Computed values

When Pb on Zr's site in monoclinic ZrO2 (P21/c) (charge +1, spin 1/2, about C1 symmetry, nucleus: O with 1 Pb at 2.09 Å and 2 Zr at 2.09 to 2.14 Å, 2.73 Å from the atom with the most spin) is calculated with HSE06, the principal ¹⁷O hyperfine value (smallest in size) is 1.66 MHz, the principal ¹⁷O hyperfine value (middle in size) is 1.81 MHz, the principal ¹⁷O hyperfine value (largest in size) is -12.2 MHz and the core-polarization part of the isotropic ¹⁷O hyperfine coupling is 3.73 MHz.